ωB97X-D3(BJ) run on gaseous RuCpMe(CO)2, name: dicarbonyl(cyclopentadienyl)(methyl)ruthenium finished: q_Hirshfeld(Ru) = 0.33 e, Hirshfeld fragment charge of Cp = -0.02 e, Hirshfeld fragment charge of the CH3 ligand = -0.18 e, Hirshfeld group charge per coordinated carbonyl = -0.07 e
RPBE ΔSCF on r2SCAN+rVV10 geometries run on clean Rh(111), surface Rh atom (bonded to 9 Rh, and to Ga of the adsorbate; level with the adsorbate-free surface's top heavy atom; one of 2 alike) beside reacted GaMe3 (split into CH3Ga (on Rh) and 2 × CH3 (on Rh)), coverage 1.01 per nm² (remark: its lab check passed, but had no case like this; other products may be lower) finished: Rh 3d5/2 XPS peak position on a Fermi-referenced binding-energy scale calibrated with one measured line = 306.79 eV, Rh 3d5/2 binding energy shift relative to the substrate peak = -0.43 eV
PBE0-D3(BJ)//ωB97X-D3(BJ) run on gas-phase dissociative electron attachment e⁻ + TaMe2 → TaMe⁻ + CH3 (remark: not checked against measurements) finished: thermochemical threshold at 0 K = 2.46 eV
r2SCAN + dilute-defect thermodynamics run on ZrSi2 in Cmcm, interstitial Si (remark: not checked against measurements) finished: effective defect formation energy in the stoichiometric compound at low temperature = 2.92 eV
PBE0-D3(BJ)//ωB97X-D3(BJ) run on gas-phase SOCl fragmenting into SO and atomic chlorine (remark: not checked against measurements) finished: ΔE_diss(0 K) = 2.43 eV
PBEsol run on fcc Cu(111)/TiN(111)/fcc Cu(111) junction with 7 atomic layers of N-terminated rock-salt TiN, listed from the bottom up, matched at 13:9:13 surface cells, strained by up to 1%, each crystal's close-packed rows turned from the last one's by 14° then 14°, the two leads twinned (remark: the same calculation in r2SCAN missed its lab check; an idealized interface) finished: W_ad between the TiN and the upper Cu = 2.19 J/m2
transition-state theory with Eckart tunneling on r2SCAN-D4//ωB97X-D3(BJ) run on gas-phase reaction Ru(C2H5)Cp(CO) + Si(OOH)(OSiH3)3 → RuH(OOSi(OSiH3)3)(C2H5)Cp(CO), second reactant: a molecular model of a hydroperoxide; surface modeled: silica (remark: not checked against measurements) finished: common logarithm of the high-pressure limiting rate coefficient in cm³ molecule⁻¹ s⁻¹ at 100 °C = -20.2, common logarithm of the high-pressure limiting rate coefficient in cm³ molecule⁻¹ s⁻¹ at 200 °C = -19.6, common logarithm of the high-pressure limiting rate coefficient in cm³ molecule⁻¹ s⁻¹ at 300 °C = -19.2, common logarithm of the high-pressure limiting rate coefficient in cm³ molecule⁻¹ s⁻¹ at 400 °C = -18.8
r2SCAN run on melt-quenched amorphous InGaZnO₄ (quench rate 270 K/ps), O atom (bonded to 2 Ga and 1 Zn; 3.30 Å from the defect) at an O vacancy (charge +2; the missing O was bonded to 1 Ga and 2 Zn; nearest metals Ga at 2.0 Å, Ga at 3.0 Å, Zn at 3.0 Å, Zn at 3.0 Å and Ga at 3.1 Å) (remark: not checked against measurements; a learned potential made the glass; includes a lasting rearrangement of the glass; without the cell's charged background, about 0.2 eV higher per unit of positive charge; with the core hole its sign may differ) finished: initial-state O 1s binding energy relative to the average for oxygen in the defect-free film = -0.44 eV, O 1s binding energy shift without final-state effects, relative to the same atom in the absence of the defect = 0.28 eV
B2GP-PLYP-D3(BJ)//ωB97X-D3(BJ) run on gas-phase dissociative electron attachment e⁻ + ZnH(OtBu) → ZnH + OtBu⁻ (remark: not checked against measurements) finished: thermochemical threshold at 0 K = 2.08 eV
r2SCAN+rVV10 with PBEsol's Born charges and ε∞ run on perovskite SrTiO3 with 4 Ca for Sr in 8 formula units, one quasi-random cell, (001) film at -1% biaxial strain, space group Pm, pseudocubic axes a ≤ b, single domain at 0 K and fixed strain (remark: this method missed its lab check; the perovskite cell's tilts and polarity may come from its cation order; for one orientation of the dopants; the cell is polar, so this may be a frozen ferroelectric's response; omits the quantum motion that keeps real SrTiO3 non-polar) finished: ⟨ε_s⟩ = 148, out-of-plane static κ = 71.9, static κ along the a axis = 158, static ε_r along b = 214, ε_c(0) = 71.9
RPBE//r2SCAN+rVV10 run on Si(111):H (1 H per top Si), etch step (*Si)GeH2F + H(g) → *Si• + GeH3F(g) (H• breaking the last Ge-Si back bond, from the Ge side), 1.15 nm² cell (remark: not checked against measurements) finished: reactant adsorption energy (negative if bound) = 0.02 eV, overall reaction energy (isolated reactants to isolated products) = -1.17 eV, ΔE (separated reactants → adsorbed products) = -1.05 eV, E_des of the gaseous product = -0.12 eV
r2SCAN run on amorphous In-Ga-Zn oxide (In:Ga:Zn = 1:3:6), Zn atom (bonded to 4 O; to 5 O without the defect; 2.88 Å from the defect) at an O vacancy holding one H (charge +1; as H on metal; the missing O was bonded to 1 Ga and 3 Zn; nearest metals Zn at 1.7 Å, Zn at 1.9 Å, Zn at 2.2 Å, Ga at 2.9 Å and Zn at 2.9 Å) (remark: not checked against measurements; a learned potential made the glass; without the cell's charged background, about 0.2 eV higher per unit of positive charge; with the core hole its sign may differ) finished: initial-state Zn 1s binding energy relative to the average for zinc in the defect-free film = 0.24 eV, Zn 1s binding energy shift without final-state effects, relative to the same atom in the absence of the defect = 0.22 eV
HSE06 on r2SCAN geometries run on amorphous In-Ga-Zn oxide (In:Ga:Zn = 2:1:3), O atom (bonded to 1 In and 3 Zn; 3.43 Å from the defect) at interstitial H (charge -1; as H on metal; nearest metals In at 1.7 Å, Ga at 2.6 Å, Zn at 2.7 Å, Ga at 2.8 Å and Zn at 3.1 Å) (remark: such values missed their lab check; a learned potential made the glass; usually not the lowest form at this charge; includes a lasting rearrangement of the glass; the sign means little, as η is near 1) finished: ¹⁷O quadrupolar coupling constant C_Q = -1.56 MHz
ωB97X-D3(BJ) run on gaseous FeCl⁺, quintet, cation of: iron monochloride finished: q_Hirshfeld(Fe) = 1.01 e, q_Hirshfeld(Cl) = -0.01 e, Hirshfeld spin density on Fe = 3.70, Hirshfeld spin density on Cl = 0.30
r2SCAN+rVV10 run on amorphous organosilicate dielectric (SiCOH) averaging 0.33 methyl groups per silicon atom (simulated as Si₃₀C₁₀O₅₅H₃₀), reaction Si-O + HF → Si-F + H-O of one molecule with one Si-O bond, at one 1.63 Å bond picked for a low transition state, with the attacked Si bonded to 4 O, and the leaving O to 2 Si at an angle of 127° to the bond, at the transition state (remark: the glass is a bond-switching model) finished: attacked-Si Bader charge = 3.27 e, Bader charge of the leaving oxygen = -1.57 e, Bader charge on the F atom of the molecule = -0.80 e, atoms-in-molecules (AIM) net charge of the transferred hydrogen = 0.69 e
PBE0-D3(BJ)//ωB97X-D3(BJ) run on the gas-phase ion-pair formation e⁻ + MeN=CH2 → CH2NCH2⁺ + H⁻ + e⁻, parent molecule: N-methylmethanimine (remark: not checked against measurements) finished: thermochemical threshold at 0 K = 9.86 eV
HSE06 run on zinc-blende indium monophosphide in F-43m, #216, silver dopant on an indium site finished: zero-phonon line for electron capture in charge state -1 = 0.68 eV, E_rel (e⁻ capture at q = -1) = 0.14 eV, mean phonon energy of the q → q − 1 electron-capture transition with q = -1 = 26 meV, lower limit of the Huang-Rhys parameter for electron capture at q = -1 = 5.4, classical nonradiative multiphonon (NMP) barrier for electron capture in charge state -1 = 0.51 eV, vertical emission energy for radiative electron capture by the -1 state = 0.54 eV
HSE06 run on 3C-SiC in F-43m, N on C's site next to a vacancy of C, 3C polytype, charge 0, spin 1/2, about Cs symmetry, nucleus: C with 4 Si at 1.87 to 1.90 Å, 1.87 Å from the atom with the most spin, mean of 2 alike finished: smallest-magnitude principal value of the ¹³C hyperfine tensor = 21.6 MHz, intermediate-magnitude principal value of the ¹³C hyperfine tensor = 21.9 MHz, ¹³C hyperfine tensor eigenvalue with the largest absolute value = 38.5 MHz, core spin-polarisation contribution to the ¹³C Fermi contact term = -5.48 MHz
r2SCAN run on an O vacancy near the interface of SiO2 on Si(110), 3.5 Å into the amorphous SiO2 from interface 1, at a site bonded to 2 Si (remark: one site in one model; one charge is only metastable; the same calculation in HSE06 missed its lab check) finished: (+1/0) charge transition level above the Si VBM = -1.92 eV
transition-state theory on rev-vdW-DF2//r2SCAN+rVV10 run on α-cristobalite SiO2(101) with 4.9 single silanols per nm², etch step (*NH)(*O)2SiF + HF(g) → (*NH)(*O)SiF2 + *OH (HF breaking the Si-O back bond; NH in place of one of the site's O neighbours), 1.63 nm² cell (remark: r2SCAN+rVV10 missed its lab check on barriers) finished: log base 10 of the number of barrier crossings per second per open site from the gas at 25 °C and 1 Torr = -11.6, log base 10 of the number of barrier crossings per second per open site from the gas at 250 °C and 1 Torr = -5.7, log base 10 of the number of barrier crossings per second per open site from the gas at 600 °C and 1 Torr = -2.5, base-10 logarithm of the first-order rate constant in s⁻¹ for reaction of the adsorbed reactant at 25 °C = -11.6, base-10 logarithm of the first-order rate constant in s⁻¹ for reaction of the adsorbed reactant at 250 °C = -1.5, base-10 logarithm of the first-order rate constant in s⁻¹ for reaction of the adsorbed reactant at 600 °C = 3.9
HSE06 run on Si vacancy (V_Si) near the interface of a coherent Si₀.₇₅Ge₀.₂₅ film on Si(001), 3.4 Å into the Si0.75Ge0.25 from interface 1, at a site bonded to 4 Si (remark: one site in one model; a metastable level; a nearby site is lower; a lower state of another sort isn't counted; this method missed its lab check) finished: Fermi level position above the Si₀.₇₅Ge₀.₂₅ VBM where the stable charge state changes between 0 and -1 = 0.62 eV, E_C − E_t (0/-1, Si₀.₇₅Ge₀.₂₅) = 0.29 eV, (0/-1) charge transition level above the Si VBM = 0.89 eV, energy from the 0/-1 defect level up to the conduction band minimum of silicon = 0.24 eV, Fermi level position above the Si₀.₇₅Ge₀.₂₅ VBM where the stable charge state changes between -1 and -2 = 0.16 eV, E_C − E_t (-1/-2, Si₀.₇₅Ge₀.₂₅) = 0.76 eV
HSE06 run on beta-trisilicon tetranitride, vacant nitrogen site next to a phosphorus dopant on a silicon site, charge -3, spin 1/2, on the N site with 3 Si at a mean 1.74 Å, about Cs symmetry, nucleus: Si with 4 N at 1.63 to 1.78 Å, 4.07 Å from the atom with the most spin (remark: its atoms moved far from the named sites; the isotropic part lacks core polarization) finished: isotropic HFCC of ²⁹Si = -23.8 MHz, ²⁹Si anisotropic HFCC A_aniso (A∥ = A_iso + 2A_aniso) = -2.43 MHz
B3LYP-D4/C-PCM run on the second intermediate in the aqueous cleavage of the Si-H bond of Si(GeH3)F2-H (a cluster model of SiGe) by OH⁻, 3 further explicit waters, etchant at 1 mol/L, associative path; at this point: with the bond broken and a new group on the center finished: Si-H bond distance (bond to the leaving group) = 4.661 Å, Si–O distance to the incoming group = 1.611 Å, bond angle between the newly attached and departing groups = 56 deg
PBE0-D3(BJ)//ωB97X-D3(BJ) run on gaseous MoCl2(PMe3), name: dichloro(trimethylphosphine)molybdenum (remark: not checked against measurements; a ground state's spin is unsure) finished: EA_adiab = 0.83 eV, vertical detachment energy of the anion = 1.54 eV
PBEsol run on Pca2_1 ZrO₂:(Gd,Ga) with 3.12% Gd and 3.12% Ga on the cation sublattice and 1.56% charge-compensating V_O on the O sublattice, stress-free, one quasi-random Zr30GdGaO63 cell (remark: not checked against measurements) finished: a lattice parameter = 5.251 Å, b = 5.061 Å, c-axis lattice constant = 5.086 Å
r2SCAN + a Boltzmann size-effect model run on L12 ScIr3 in Pm-3m, (110) top surface, current in that plane and perpendicular to [001], single crystal with fully diffuse surfaces (remark: not checked against measurements; its bulk resistivity comes from a calculation that missed its lab check) finished: thin-film resistivity at 295 K and 5 nm thickness = 26.5 μΩ-cm, thin-film resistivity at 295 K and 10 nm thickness = 23.8 μΩ-cm, thin-film resistivity at 295 K and 20 nm thickness = 22.5 μΩ-cm
ωB97M-V//ωB97X-D3(BJ) run on gas-phase dissociation Si(NMe2)3(OEt)⁺ → Si(NMe2)3 + OEt⁺ (rearranged) (remark: not checked against measurements) finished: ΔE_diss(0 K) = 4.25 eV
harmonic transition-state theory on RPBE//rev-vdW-DF2 run on reaction HMe-amd* → Me-amd* + H* on Ni(111), HMe-amd: N,N'-dimethylacetamidine, Me-amd: N,N'-dimethylacetamidinate finished: log10 of the reverse rate constant in s⁻¹ at 300 °C, per site at unit coverages = 6.8, log10 of the reactive uptake coefficient per gas-surface collision at T = 300 °C = -8.9
optB88-vdW//rev-vdW-DF2 run on reaction 1/2 Co2(CO)8(g) + 2 SiH4(g) → CoSi2(s) + 4 CO(g) + 4 H2(g) (remark: this method missed its lab check, putting depositions too far uphill) finished: reaction energy (electronic) = 1.66 eV, reaction free energy ΔG(T = 200 °C, p_i = 1 bar for each gas) = -2.01 eV, reaction free energy ΔG(T = 300 °C, p_i = 1 bar for each gas) = -2.70 eV, reaction free energy ΔG(T = 400 °C, p_i = 1 bar for each gas) = -3.39 eV
HSE06 run on rutile titanium(IV) oxide, aluminum dopant on a titanium site, charge +1, spin 1, about Cs symmetry, nucleus: Ti with 6 O at 1.84 to 2.15 Å, 2.15 Å from the atom with the most spin, mean of 2 alike finished: smallest-magnitude principal value of the ⁴⁷Ti hyperfine tensor = 1.27 MHz, ⁴⁷Ti principal hyperfine coupling constant (intermediate in magnitude) = 1.45 MHz, ⁴⁷Ti principal hyperfine coupling constant (largest in magnitude) = 1.55 MHz, core-polarization contribution to the ⁴⁷Ti isotropic hyperfine coupling = -0.47 MHz
B2GP-PLYP-D3(BJ)//ωB97X-D3(BJ) run on gas-phase dissociative electron attachment e⁻ + RhMe → Rh + CH3⁻ (remark: not checked against measurements; a ground state's spin is unsure; an atom's spin-orbit lowering may be too small) finished: thermochemical threshold at 0 K = 2.37 eV
r2SCAN + a Boltzmann size-effect model run on Heusler LuCu2In in Fm-3m, (111) top surface, current along [10-1], single crystal with fully diffuse surfaces (remark: not checked against measurements; its bulk resistivity comes from a calculation that missed its lab check) finished: line resistivity at 295 K (5 nm CD, aspect ratio 1) = 46.7 μΩ-cm, line resistivity at 295 K (10 nm CD, aspect ratio 1) = 29.7 μΩ-cm, line resistivity at 295 K (20 nm CD, aspect ratio 1) = 21.4 μΩ-cm